Calculated properties

An O atom (bonded to 3 Ga; 3.64 Å from the defect) at interstitial H (charge +1; as a hydroxyl; nearest metals Ga at 2.5 Å, Ga at 2.7 Å, In at 2.8 Å, Ga at 3.3 Å and Ga at 3.9 Å) in amorphous InGaZnO4 of low density (4.75 g/cm³) was studied in LAK on r2SCAN geometries (remark: such values missed their lab check; a learned potential made the glass; includes a lasting rearrangement of the glass), where its ¹⁷O quadrupole coupling C_Q (eQV_zz/h) equals 5.32 MHz.